Simulation summary

formula & theory & remark & result \\
\hline
Pd(111) coating on fluorite-structured PbF2(110) & r2SCAN+rVV10 with HSE06 band edges & - & electron barrier height 3.06 eV \\
Nb/O-terminated diamond(111) contact & r2SCAN with HSE06 band edges & this method failed its lab check & electron barrier height 3.34 eV; hole barrier height 1.95 eV \\